Calculated properties

Ni solute at the bcc Mo Σ7 (321)[-111] STGB, taking the place of molybdenum atoms, 2.69 solute atoms per square nanometre | r²SCAN | shortest Ni-Mo distance 2.43 Å | Bader charge of the Ni solute -0.67 e | expansion normal to the boundary, relative to the clean one -0.21 Å